We ran r2SCAN meta-GGA on TiBi$_2$PbO$_6$ in Cmc2$_1$, #36 and found that its volumetric mass density is 7.89 g/cc, its E$_{compound}$ − E$_{competing}$ phases is 66 meV per atom and its E$_{coh}$ is 4.76 eV atom⁻¹.

We ran r2SCAN meta-GGA on TcLiO$_3$ in R3c, #161 (bands: r2scan) and found that its energy width W of the d bands nearest the Fermi level is 3.12 eV, its magnitude of the largest tight-binding hopping matrix element of the frontier d bands is 0.399 eV and its frontier d-level spread is 0.23 eV.

When Ca$_4$SbPO in I4mm, #107 is calculated with HSE06 hybrid DFT, the calculated minimum direct energy gap is 2.03 eV.

When AlLa$_3$ in P6$_3$/mmc, #194 is calculated with r2SCAN meta-GGA, the E$_{form}$ is -0.22 eV atom⁻¹.

We ran r2SCAN meta-GGA on tetragonal OsFeSr$_2$O$_6$ and found that its r2SCAN saturation magnetization μ_0M_s is 0.00 T.

When CoZnSe$_2$ in P$\bar{4}$m2, #115 is calculated with r2SCAN meta-GGA, the E$_{form}$ is -0.57 eV atom⁻¹.

We ran r2SCAN meta-GGA on InAgPdGd in F$\bar{4}$3m, #216 and found that its shear modulus is 19 GPa and its elastic modulus is 54 GPa.

We ran r2SCAN meta-GGA on VTl$_3$S$_4$ in I$\bar{4}$3m, #217 and found that its magnetic moment per atom is 0.00 Bohr magnetons per atom.